r²SCAN+rVV10 gives a surface Ru atom (bonded to 6 Al and 4 Ru, and to C and Co of the adsorbate; 0.2 Å above the adsorbate-free surface's top heavy atom; one of 2 alike) beside reacted dicobalt hexacarbonyl tert-butylacetylene (split into C10H9Co2O4 (on Al and Ru), 2 × CO (on Ru) and H (on Ru)) on clean (110) surface of RuAl (adsorption density 1.00 nm⁻²) (remark: other products may be lower) a shortest bond length Ru-Al of 2.53 Å, a longest bond length Ru-Al of 2.75 Å, a shortest bond length Ru-Ru of 2.97 Å, a longest bond length Ru-Ru of 3.12 Å, a bond length Ru-C (to the adsorbate) of 1.87 Å and a bond length Ru-Co (to the adsorbate) of 3.07 Å.